Calculated properties

GGA-PBEsol gives GeP2 (Pa-3) a ρ_calc of 4.270 g/cm3, an average nearest-neighbor distance ⟨d_NN⟩ of 2.261 angstrom, a lattice parameter along the a axis of 5.938 angstrom and an average nearest-neighbor distance for phosphorus atoms of 2.137 angstrom.

HSE predicts that ordered Mg0.2Hg0.2Zn0.6Se (#160) has a ρ_calc of 5.415 g/cm3, an average nearest-neighbor distance ⟨d_NN⟩ of 2.499 angstrom, a lattice parameter along the a axis of 4.128 angstrom, a c-axis lattice parameter of 50.87 angstrom and a ⟨d_NN⟩ (Se site, 4-fold coordination) of 2.535 angstrom.

r²SCAN predicts that the tantalum titanium silicide TaTiSi4 (#38) has a ρ_calc of 6.534 g/cm3, an average nearest-neighbor distance ⟨d_NN⟩ of 2.503 angstrom, a lattice parameter along the a axis of 3.577 angstrom, a b lattice parameter of 3.533 angstrom, a c-axis lattice parameter of 13.72 angstrom and a ⟨d_NN⟩ (Ta site, 10-fold coordination) of 2.706 angstrom.

When CuTlSe2 (chalcopyrite, I-42d) is measured, the density is 7.11 g/cm³ (low-temperature form). r²SCAN gives CuTlSe2 (P-4m2) a ρ_calc of 6.868 g/cm3, an average nearest-neighbor distance ⟨d_NN⟩ of 2.493 angstrom, a lattice parameter along the a axis of 4.199 angstrom, a c-axis lattice parameter of 5.840 angstrom and a ⟨d_NN⟩ (Tl site, 4-fold coordination) of 2.711 angstrom.

r²SCAN predicts that D022 TaPt3 (I4/mmm) has a ρ_calc of 20.41 g/cm3, an average nearest-neighbor distance ⟨d_NN⟩ of 2.785 angstrom, a lattice parameter along the a axis of 3.939 angstrom, a c-axis lattice parameter of 8.037 angstrom and a ⟨d_NN⟩ (Pt site, 12-fold coordination) of 2.804 angstrom.

r²SCAN predicts that Ru5Cu3 (Amm2) has a ρ_calc of 11.17 g/cm3, an average nearest-neighbor distance ⟨d_NN⟩ of 2.520 angstrom, a lattice parameter along the a axis of 4.271 angstrom, a b lattice parameter of 5.269 angstrom, a c-axis lattice parameter of 9.196 angstrom and a ⟨d_NN⟩ (Cu site, 12-fold coordination) of 2.632 angstrom.

As measured, Sc (P63/mmc) has a density of 2.989 g/cm³ (α, 273 K) and a = 3.31, c = 5.27 Å (293 K). GGA-PBEsol predicts that α-Sc has a ρ_calc of 3.158 g/cm3, an average nearest-neighbor distance ⟨d_NN⟩ of 3.168 angstrom, a lattice parameter along the a axis of 3.277 angstrom, a c-axis lattice parameter of 5.082 angstrom and an average distance from Sc to its 12 nearest neighbors of 3.223 angstrom.

r²SCAN predicts that Ag4C2S3O3 (#6) has a ρ_calc of 4.609 g/cm3, an average nearest-neighbor distance ⟨d_NN⟩ of 1.758 angstrom, a lattice parameter along the a axis of 4.233 angstrom, a b lattice parameter of 10.72 angstrom, a c-axis lattice parameter of 4.852 angstrom and a conventional-cell β of 101.3 degrees.

r²SCAN predicts that Ba2CaB2O6 (R-3m) has a ρ_calc of 4.707 g/cm3, an average nearest-neighbor distance ⟨d_NN⟩ of 1.729 angstrom, a lattice parameter along the a axis of 5.501 angstrom, a c-axis lattice parameter of 17.46 angstrom and a ⟨d_NN⟩ (Ca site, 6-fold coordination) of 2.313 angstrom.

HSE06+D3 predicts that In2S2Se (#166) has a ρ_calc of 5.247 g/cm3, an average nearest-neighbor distance ⟨d_NN⟩ of 2.595 angstrom, a lattice parameter along the a axis of 3.847 angstrom, a c-axis lattice parameter of 27.61 angstrom and a ⟨d_NN⟩ (In site, 6-fold coordination) of 2.714 angstrom.

HSE predicts that ordered MgInI1.5Br0.5Cl (#69) has a ρ_calc of 4.196 g/cm3, an average nearest-neighbor distance ⟨d_NN⟩ of 2.860 angstrom, a lattice parameter along the a axis of 9.637 angstrom, a b lattice parameter of 11.24 angstrom, a c-axis lattice parameter of 11.83 angstrom and an average distance from Br to its 2 nearest neighbors of 2.691 angstrom.

GGA-PBEsol predicts that the niobium antimonide NbSb4 (#15) has a ρ_calc of 7.041 g/cm3, an average nearest-neighbor distance ⟨d_NN⟩ of 2.740 angstrom, a lattice parameter along the a axis of 6.438 angstrom, a b lattice parameter of 13.25 angstrom, a c-axis lattice parameter of 6.791 angstrom and a conventional-cell β of 109.1 degrees.

r²SCAN gives LaPdSiN (#129) a ρ_calc of 7.128 g/cm3, an average nearest-neighbor distance ⟨d_NN⟩ of 2.087 angstrom, a lattice parameter along the a axis of 3.962 angstrom, a c-axis lattice parameter of 8.531 angstrom and a ⟨d_NN⟩ (Pd site, 4-fold coordination) of 2.425 angstrom.

r²SCAN gives Y2SbO2 (#139) a ρ_calc of 5.613 g/cm3, an average nearest-neighbor distance ⟨d_NN⟩ of 2.476 angstrom, a lattice parameter along the a axis of 3.842 angstrom, a c-axis lattice parameter of 13.29 angstrom and a ⟨d_NN⟩ (Y site, 4-fold coordination) of 2.219 angstrom.

rVV10 gives MoPtS2Se2 (#187) a ρ_calc of 6.864 g/cm3, an average nearest-neighbor distance ⟨d_NN⟩ of 2.525 angstrom, a lattice parameter along the a axis of 3.416 angstrom, a c-axis lattice parameter of 12.28 angstrom and a ⟨d_NN⟩ (Pt site, 6-fold coordination) of 2.468 angstrom.

GGA-PBEsol predicts that FeRu3Pt8 (C2/m) (remark: not the ground state) has a ρ_calc of 18.51 g/cm3, an average nearest-neighbor distance ⟨d_NN⟩ of 2.671 angstrom, a lattice parameter along the a axis of 7.688 angstrom, a b lattice parameter of 7.686 angstrom, a c-axis lattice parameter of 6.138 angstrom and a conventional-cell β of 108.2 degrees.